DFT results

Task: estimate the r2SCAN+rVV10 result for Cd9Cs8Te15 [Cm].
Answer: crystal density 5.28 g/cm^3, E_hull (compound itself excluded from the hull) 34 meV/atom and E_coh 2.59 eV/atom

Q: What does rev-vdW-DF2 give for MoTlS2 [P63/mmc]?
A: The crystal density is 7.40 g/cm^3, the E_hull (compound itself excluded from the hull) is 63 meV/atom and the density of states at the Fermi level is 0.50 per eV per atom.

Q: What does r2SCAN meta-GGA give for Ca2Ga2TeO8 [C2/m]?
A: The crystal density is 4.81 g/cm^3, the E_hull (compound itself excluded from the hull) is 49 meV/atom and the E_coh is 4.90 eV/atom.

Task: estimate the r2SCAN+rVV10 result for Sn2HgMgP4 [I-42m].
Answer: crystal density 4.90 g/cm^3, E_hull (compound itself excluded from the hull) 62 meV/atom and E_coh 3.15 eV/atom

Q: What does r2SCAN+rVV10 give for sphalerite (ZnS)?
A: The crystal density is 4.18 g/cm^3, the E_hull (compound itself excluded from the hull) is -571 meV/atom and the E_coh is 3.35 eV/atom.
Measurements on it find a density of 4.1 g/cm³ (β (cubic), theoretical density) and a cohesive energy of 609 kJ/mol, or 3.16 eV per atom (zinc blende).

Q: What does r2SCAN meta-GGA give for ScW2N4 [P-3m1] (no spin)?
A: The crystal density is 9.83 g/cm^3, the E_coh is 6.34 eV/atom and the density of states at the Fermi level is 0.212 per eV per atom.

Task: estimate the r2SCAN+rVV10 result for PbBa3Te4 [Cmcm].
Answer: crystal density 5.72 g/cm^3, E_hull (compound itself excluded from the hull) 29 meV/atom and E_coh 4.15 eV/atom

Q: What does r2SCAN+rVV10 give for P2S3 [P21/c]?
A: The crystal density is 2.30 g/cm^3, the E_hull (compound itself excluded from the hull) is 30 meV/atom and the E_coh is 3.45 eV/atom.